Computed values

| formula | case | functional | remark | result |
|---|---|---|---|---|
| Si-Si bond cleavage in Si(SiH3)F2-SiH3 (a cluster model of silicon) by OH⁻ in aqueous solution | no additional explicit waters, 1 M etchant, associative pathway | ωB97M-V/SMD//B3LYP-D4 | this method missed its lab check; in ωB97M-V/SMD it lies below a neighboring minimum, so is no barrier from that side; with so few waters the separated reactants lie too high, so the etchant seems too reactive | ΔG‡ for H transfer via TS3 measured from the separated reactants at 25 °C -90.1 kJ mol⁻¹ |
| the aqueous cleavage of the Si-O bond of Si(OH)3-OSi(CH3)3 (a cluster model of a silylated oxide or low-k film) by water (helped by H3PO4) | 3 further explicit waters, etchant at 1 mol/L, associative path | PBE0-D3(BJ)/SMD//B3LYP-D4 | this method missed its lab check; in ωB97M-V/SMD it lies below a neighboring minimum, so is no barrier from that side | Gibbs free energy of TS3 (Si-O bond cleavage) relative to the separated reactants at 25 °C 81.7 kJ mol⁻¹ |
| Ge(GeH3)(OH)2-GeH3 + HF reaction in water (Ge-Ge cleavage, Ge cluster model) | 6 additional explicit H₂O, etchant at 1 mol L⁻¹, associative reaction path | r²SCAN-D4/SMD//B3LYP-D4 | this method missed its lab check; in ωB97M-V/SMD it lies below a neighboring minimum, so is no barrier from that side | ΔG‡ for H transfer via TS3 measured from the separated reactants at 25 °C 102.7 kJ mol⁻¹ |
| breaking of the Ti-O bond by aqueous F⁻ in titanium silicate modeled as the cluster Ti(OSiH3)2(OH)-OSiH3 | 3 additional explicit water molecules, 1 M etchant, pathway in which the metal first binds the incoming group | ωB97M-V/SMD//B3LYP-D4 | this method missed its lab check; the vibrations don't confirm a saddle; includes the metal's uptake of water; the metal may hold too few waters; forms with a further bridge, which can be much lower, were left out | Gibbs free energy of TS3 (Ti-O bond cleavage) relative to the separated reactants at 25 °C 20.9 kJ mol⁻¹ |
| aqueous Si(GeH3)(OH)F-GeH3 + HF reaction (Si–Ge cleavage, SiGe cluster model) | 3 additional explicit H₂O, etchant at 1 mol L⁻¹, associative reaction path | ωB97M-V/SMD//B3LYP-D4 | this method missed its lab check; in ωB97M-V/SMD it lies below a neighboring minimum, so is no barrier from that side | G_rel of the 3rd TS (2 H transfers, T = 25 °C, separated reactants as reference) 38.7 kJ mol⁻¹ |
| aqueous cleavage of the Si-H bond of SiH-H on an edge of a ten-atom cage cut from silicon and capped with H, as on a (100) face (a cluster model of silicon) by OH⁻ with N(CH3)4⁺ | 3 additional explicit water molecules, 1 M preassociated etchant, associative pathway | PBE0-D3(BJ)/SMD//B3LYP-D4 | this method missed its lab check; in ωB97M-V/SMD it lies below a neighboring minimum, so is no barrier from that side | ΔG‡ for H transfer via TS3 measured from the separated reactants at 25 °C 38.5 kJ mol⁻¹ |
| the aqueous cleavage of the Si-N bond of Si(NH2)F2-N(SiH3)2 (a cluster model of silicon nitride) by HO2⁻ (keeping its O-O bond) | 3 further explicit waters, etchant at 1 mol/L, associative path | r²SCAN-D4/SMD//B3LYP-D4 | this method missed its lab check; the vibrations don't confirm a saddle | Gibbs free energy of TS3 (Si-O bond formation) relative to the separated reactants at 25 °C -2.8 kJ mol⁻¹ |
| HF2⁻ attack on a Si(GeH3)(SiH3)(OH)-GeH3 cluster representing SiGe with Si–Ge bond rupture in aqueous medium | 3 additional explicit H₂O, etchant at 1 mol L⁻¹, associative reaction path | LC-ωPBE-D3(BJ)/SMD//B3LYP-D4 | this method missed its lab check; in ωB97M-V/SMD it lies below a neighboring minimum, so is no barrier from that side | ΔG‡ for H transfer via TS3 measured from the separated reactants at 25 °C 54.4 kJ mol⁻¹ |
| the aqueous cleavage of the Ge-Se bond of GeH2(OH)-SeGeH3 (a cluster model of GeSe) by acid hydrolysis with H3O⁺ | 3 further explicit waters, etchant at 1 mol/L, associative path | PBE0-D3(BJ)/SMD//B3LYP-D4 | this method missed its lab check; in ωB97M-V/SMD it lies below a neighboring minimum, so is no barrier from that side; probably too high, as the hydronium must stay beside the bond | ΔG(isolated reactants → TS3) at 25 °C with Ge-Se bond breaking and H transfer in TS3 70.6 kJ mol⁻¹ |
| aqueous In(OH)2(H2O)-AsH2 + HBr reaction (In–As cleavage, InAs cluster model) | via initial addition of the incoming ligand to the metal, 1 M etchant as a preformed complex, 3 added explicit waters | PBE0-D3(BJ)/SMD//B3LYP-D4 | this method missed its lab check; in ωB97M-V/SMD it lies below a neighboring minimum, so is no barrier from that side; includes the metal's uptake of water; the metal may hold too few waters | Gibbs free energy of TS3 (In-As bond cleavage) relative to the separated reactants at 25 °C -10.1 kJ mol⁻¹ |
| H3PO4-mediated Si–N bond hydrolysis in Si(NH2)3–NHBH2 (SiBN cluster model) in water | 3 additional explicit H₂O, etchant at 1 mol L⁻¹, associative reaction path | r²SCAN-D4/SMD//B3LYP-D4 | this method missed its lab check; in ωB97M-V/SMD it lies below a neighboring minimum, so is no barrier from that side | ΔG‡ for H transfer via TS3 measured from the separated reactants at 25 °C -74.1 kJ mol⁻¹ |
| aqueous Si-N acid hydrolysis of Si(NH2)2(OH)-NHSiH3 (SiN cluster model) with H3O⁺ | 6 additional explicit H₂O, etchant at 1 mol L⁻¹, associative reaction path | ωB97M-V/C-PCM//B3LYP-D4 | this method missed its lab check; in ωB97M-V/SMD it lies below a neighboring minimum, so is no barrier from that side | G_rel of the 3rd TS (2 H transfers, T = 25 °C, separated reactants as reference) -18.8 kJ mol⁻¹; ΔG(TS4) vs. separated reactants (2 H transfers, 25 °C) -13.0 kJ mol⁻¹ |
| Si-O bond cleavage in Si(OH)3-OH by H3PO4 in aqueous solution | 4 additional explicit H₂O, etchant at 1 mol L⁻¹, associative reaction path | PBE0-D3(BJ)/SMD//B3LYP-D4 | this method missed its lab check | Gibbs free energy of TS3 (Si-O bond cleavage) relative to the separated reactants at 25 °C 47.9 kJ mol⁻¹; Gibbs free energy of the product complex relative to the separated reactants at 25 °C 5.5 kJ mol⁻¹ |
| aqueous cleavage of the Si-Ge bond of Si(OH)-Ge at a corner of a ten-atom cage cut from silicon and capped with H, as on a (111) face, with Si elsewhere (a cluster model of SiGe) by HF | 3 additional explicit H₂O, etchant at 1 mol L⁻¹, associative reaction path | ωB97M-V/SMD//B3LYP-D4 | this method missed its lab check; in ωB97M-V/SMD it lies below a neighboring minimum, so is no barrier from that side | ΔG‡ for H transfer via TS3 measured from the separated reactants at 25 °C 51.3 kJ mol⁻¹ |
| the aqueous cleavage of the Si-Si bond of Si(OH)F-Si on an edge of a ten-atom cage cut from silicon and capped with H, as on a (100) face (a cluster model of silicon) by HF2⁻ with NH4⁺ | 3 further explicit waters, etchant at 1 mol/L, its parts already together, associative path | LC-ωPBE-D3(BJ)/SMD//B3LYP-D4 | this method missed its lab check; in ωB97M-V/SMD it lies below a neighboring minimum, so is no barrier from that side | G_rel of the 3rd TS (2 H transfers, T = 25 °C, separated reactants as reference) 47.0 kJ mol⁻¹ |
| the aqueous cleavage of the Si-N bond of Si(CH3)2(NH2)-NHSiH3 (a cluster model of SiCN) by HF with H3PO4 | 3 further explicit waters, etchant at 1 mol/L, its parts already together, associative path | r²SCAN-D4/SMD//B3LYP-D4 | this method missed its lab check; the vibrations don't confirm a saddle | Gibbs free energy of TS3 (Si-N bond cleavage) relative to the separated reactants at 25 °C -28.2 kJ mol⁻¹ |
| Ge(OH)3-SiH3 + HO2⁻ reaction in aqueous solution (Ge–Si bond oxidation, SiGe cluster model) | stepwise oxidation mechanism, 3 additional explicit waters, etchant concentration 1 mol/L | PBE0-D3(BJ)/SMD//B3LYP-D4 | this method missed its lab check | TS3 Gibbs energy relative to the separated reactants at 25 °C (Ge-O formation, O-O rupture) 4.6 kJ mol⁻¹ |
| breaking of the Si-Si bond by HF in aqueous solution (SiGe modeled as the cluster Si(OH)3-Si(SiH3)(GeH3)2) | 3 additional explicit H₂O, etchant at 1 mol L⁻¹, associative reaction path | ωB97M-V/C-PCM//B3LYP-D4 | this method missed its lab check; in ωB97M-V/SMD it lies below a neighboring minimum, so is no barrier from that side | ΔG‡ for H transfer via TS3 measured from the separated reactants at 25 °C 40.5 kJ mol⁻¹ |
| aqueous cleavage of the Si-H bond of Si-H at a corner of a ten-atom cage cut from silicon and capped with H, as on a (111) face (a cluster model of silicon) by water (helped by NH3) | 3 additional explicit H₂O, etchant at 1 mol L⁻¹, associative reaction path | PBE0-D3(BJ)/SMD//B3LYP-D4 | this method missed its lab check; in ωB97M-V/SMD it lies below a neighboring minimum, so is no barrier from that side | ΔG‡ for H transfer via TS3 measured from the separated reactants at 25 °C 84.5 kJ mol⁻¹ |
| hydrolytic cleavage of the silicon–carbon bond of the low-k organosilicate model compound Si(OH)3-CH3 by H3O⁺ in aqueous acid | 1 further explicit water, etchant at 1 mol/L, dissociative path | LC-ωPBE-D3(BJ)/SMD//B3LYP-D4 | this method missed its lab check; no saddle was found, so a constrained structure stands in for it; with so few waters the separated reactants lie too high, so the etchant seems too reactive | Gibbs energy at 25 °C of the third activated complex (formation of the Si–O bond and transfer of hydrogen) taking the separated reactants as zero 162.0 kJ mol⁻¹ |
| OH⁻-induced splitting of the Si–N bond of the water-solvated silicon nitride cluster Si(NH2)2(OH)-NHSiH3 | 4 additional explicit H₂O, etchant at 1 mol L⁻¹, associative reaction path | ωB97M-V/SMD//B3LYP-D4 | this method missed its lab check; in ωB97M-V/SMD it lies below a neighboring minimum, so is no barrier from that side | ΔG‡ for H transfer via TS3 measured from the separated reactants at 25 °C 46.6 kJ mol⁻¹; ΔG_TS4 relative to the sum of the isolated reactants (H transfer, T = 25 °C) 41.5 kJ mol⁻¹; free energy of the fifth transition state (hydrogen transfer) with respect to the isolated reactants at 25 °C 26.7 kJ mol⁻¹ |
| the aqueous cleavage of the Si-P bond of SiH2(OH)-PH2 (a cluster model of phosphorus-doped silicon) by HF with H3O⁺ | 3 further explicit waters, etchant at 1 mol/L, its parts already together, associative path | ωB97M-V/C-PCM//B3LYP-D4 | this method missed its lab check; no saddle was found, so a constrained structure stands in for it; in ωB97M-V/SMD it lies below a neighboring minimum, so is no barrier from that side | Gibbs free energy of TS3 (Si-O bond formation) relative to the separated reactants at 25 °C -6.3 kJ mol⁻¹ |